How well do first-principles methods describe perovskite PrVO3?

### Density
| source | value | notes |
|---|---|---|
| r2SCAN | 6.67 g/cm³ | calculated |
| HSE06 | 6.67 g/cm³ | calculated |
| r2SCAN+U | 6.61 g/cm³ | calculated |
| r2SCAN+rVV10 | 6.74 g/cm³ | calculated |
| measured | 6.759 g/cm³ | perovskite, from unit-cell volume |